When a (100)-oriented ordered Cd0.5Zn0.5Se surface (Pmn2_1) (film 4.1 angstroms in thickness) is calculated with DFT (r2SCAN), the valence band maximum below the vacuum level is 6.2 eV.
When a (001)-oriented Ca2MoN3 surface (P-1) (film 11.8 angstroms in thickness) is calculated with vdW-DF-C09, the valence band maximum below the vacuum level is 4.1 eV.
When the (010) surface of Ta3O7F (Cmmm) (16.0 Å film) is calculated with r²SCAN+D3(BJ), the valence band maximum below the vacuum level is 5.8 eV.
We ran hybrid DFT (HSE06) on a (001)-oriented O3VZn surface (P-1) (film 15.0 angstroms in thickness) and found that its valence band maximum below the vacuum level is 6.7 eV.
We ran HISS on a (101)-oriented Al2BaTe4 surface (P4/nbm) (film 10.5 angstroms in thickness) (remark: doubtful: the cells may differ in a second way, such as a distortion that only some of them made, so their differences needn't come from the stated change) and found that its valence band maximum below the vacuum level is 6.0 eV.
When a (11-20)-oriented AlHRbSb surface (R3m) (film 17.5 angstroms in thickness) is calculated with r²SCAN+SOC, the valence band maximum below the vacuum level is 3.7 eV.
We ran DFT (LDA) on a (001)-oriented clinopyroxene CaGe2O6Zn surface (film 5.2 angstroms in thickness) and found that its valence band maximum below the vacuum level is 6.6 eV.
We ran r²SCAN+D3(BJ) on a two-dimensional crystal of ordered GaSe0.5S0.5 (R3m) (number of layers: 1) (remark: doubtful) and found that its valence band maximum below the vacuum level is 6.2 eV.
When a (11-20)-oriented ordered Ba0.5Sr0.5Cl2 surface (R-3m) (film 10.0 angstroms in thickness) is calculated with hybrid DFT (HSE06), the valence band maximum below the vacuum level is 7.1 eV.
When a (10-10)-oriented Cd2Pb4Se5Te surface (P-3m1) (film 11.0 angstroms in thickness) is calculated with optB88-vdW, the valence band maximum below the vacuum level is 5.3 eV.
We ran optPBE-vdW on the (11-20) surface of ZnBi2O6 (P-31m) (10.9 Å film) and found that its valence band maximum below the vacuum level is 7.9 eV.
We ran DFT-PBEsol on a (010)-oriented KOTl surface (C2/m) (film 7.2 angstroms in thickness) and found that its valence band maximum below the vacuum level is 3.7 eV.
We ran hybrid DFT (HSE06) on a (100)-oriented AuCl2K surface (C2/m) (film 12.2 angstroms in thickness) and found that its valence band maximum below the vacuum level is 7.2 eV.
When a (110)-oriented calcium pyrotantalate surface (C2/m) (film 10.9 angstroms in thickness) is calculated with DFT (r2SCAN), the valence band maximum below the vacuum level is 6.8 eV.
We ran hybrid DFT (HSE06) on a (11-20)-oriented BeMgTe4Zn2 surface (P3m1) (film 8.5 angstroms in thickness) and found that its valence band maximum below the vacuum level is 6.0 eV.
We ran DFT (LDA) on the (100) surface of NaLiZnO2 (C2/m) (5.3 Å film) and found that its valence band maximum below the vacuum level is 4.2 eV.
We ran HISS on a (110)-oriented potassium biselenite surface (P-1) (film 10.0 angstroms in thickness) and found that its valence band maximum below the vacuum level is 7.9 eV.
When a (110)-oriented CdSe5Sn4 surface (I4/m) (film 13.2 angstroms in thickness) is calculated with DFT (r2SCAN), the valence band maximum below the vacuum level is 4.3 eV.
When a (001)-oriented O3Sr2Zn surface (C2/c) (film 5.9 angstroms in thickness) is calculated with DFT (r2SCAN), the valence band maximum below the vacuum level is 4.5 eV.
When a (11-20)-oriented ordered Ga0.8Al0.2P surface (R3m) (film 3.8 angstroms in thickness) is calculated with AM05, the valence band maximum below the vacuum level is 5.6 eV.
When a (100)-oriented ordered Hg0.5Zn0.5Se surface (Pna2_1) (film 10.7 angstroms in thickness) is calculated with DFT (r2SCAN), the valence band maximum below the vacuum level is 5.7 eV.
We ran DFT (LDA) on a (10-11)-oriented Ba2H2Se surface (P-3m1) (film 6.9 angstroms in thickness) and found that its valence band maximum below the vacuum level is 3.8 eV.
When a (11-20)-oriented Cd2MgSe5Sn2 surface (R3m) (film 8.1 angstroms in thickness) is calculated with DFT-PBEsol, the valence band maximum below the vacuum level is 4.9 eV.
When a (100)-oriented HLaS2 surface (P2_1/m) (film 15.6 angstroms in thickness) is calculated with hybrid DFT (HSE06), the valence band maximum below the vacuum level is 6.3 eV.
When a two-dimensional crystal of CaF12Sb2 (P-1) (number of layers: 1) is calculated with DFT (LDA), the valence band maximum below the vacuum level is 10.8 eV.
When the (001) surface of SiN2 (Pa-3) (11.1 Å film) is calculated with DFT (r2SCAN), the valence band maximum below the vacuum level is 6.1 eV.
When a Te atom occupying a S lattice site (TeS) (site 1 of 3) in a sheet of ordered PtS1.5Se0.5 (16.7% Te-doped) is calculated with HLE17 (remark: doubtful), the valence band maximum below the vacuum level is 6.8 eV.
We ran DFT-PBEsol on the (110) surface of Sb6S2Te7 (C2/m) (8.2 Å film) and found that its valence band maximum below the vacuum level is 4.7 eV.
We ran r²SCAN+rVV10 on the (11-20) surface of MgY2CoO6 (R-3) (8.1 Å film) and found that its valence band maximum below the vacuum level is 6.1 eV.
We ran hybrid DFT (HSE06) on a (010)-oriented ordered Mg0.25Zn0.75S surface (Cm) (film 7.7 angstroms in thickness) and found that its valence band maximum below the vacuum level is 7.0 eV.
We ran SOGGA on a (100)-oriented Ag2BeSnTe4 surface (I-42m) (film 15.1 angstroms in thickness) and found that its valence band maximum below the vacuum level is 4.7 eV.
When a two-dimensional crystal of SSeSi (P2_1/c) (layer count 2) is calculated with vdW-DF-cx, the valence band maximum below the vacuum level is 6.3 eV.